Calculated properties

formula & symmetry & method & remark & high-frequency edge of the phonon DOS [cm^-1] \\
\hline
orthorhombic GeSeS & Pmm2 & r2SCAN+rVV10 & may be too low, without LO-TO splitting & 423 \\